Computed values

Compound	Symmetry	Theory	Remark	Energy of mixing from V3Pt and Ta3Pt in the Pm-3n structure [meV/atom]
PtV$_{2}$Ta	Ama2, orthorhombic	SCAN+rVV10	doubtful: it includes the strain energy of another functional's geometry	27.32